Calculated properties

1. missing Si atom close to the Al2O3/Si(001) heterointerface, 1.8 Å into the Si from interface 2, the lower (001) face of Si against Al2O3, at a site bonded to 4 Si: r²SCAN (remark: one site in one model; one charge is only metastable; a nearby site is lower; a lower state of another sort isn't counted; the defect moves or rebonds away from this site; includes a wider rearrangement of the stack; the carrier is trapped on other atoms nearby; the same calculation in HSE06 missed its lab check) energy of the 0/-1 charge transition level above the valence-band maximum of silicon 0.83 eV
2. C_i near the SiO2/Si(001) interface in model 2, 1.3 Å into the Si from interface 1, bonded to 3 Si at charge +1, bonded to 3 Si at charge -2: HSE06 (remark: one site in one model; one charge is only metastable; includes a wider rearrangement of the stack; the defect moves or rebonds away from this site; this method missed its lab check) energy of the +1/0 charge transition level above the valence-band maximum of silicon -0.01 eV, E_C − E_t (+1/0, Si) 1.14 eV, E_t − E_v (+1/0), a-SiO2 3.75 eV, trap level (+1/0) below E_C of a-SiO2 3.72 eV
3. vacant N site near the junction of Si3N4 with the (111) surface of Si, 4.5 Å into the amorphous Si3N4 from interface 1, at a site bonded to 3 Si: HISS (remark: one site in one model; one charge is only metastable; the same calculation in HSE06 missed its lab check) energy of the 0/-1 charge transition level above the valence-band maximum of silicon -0.37 eV
4. interstitial H near the interfaces of the Hf0.5Zr0.5O2/SiO2 stack on Si(001), 0.7 Å into the amorphous SiO2 from interface 2, the first interface of SiO2 with Hf0.5Zr0.5O2, bonded to 1 O at charge +1, bonded to 1 Hf + 1 Zr at charge -1: r²SCAN (remark: one site in one model; one charge is only metastable; the H stays a proton, with its electrons on the stack's own atoms; its depth differs with its charge; the same calculation in HSE06 missed its lab check) energy of the 0/-1 charge transition level above the valence-band maximum of silicon -0.77 eV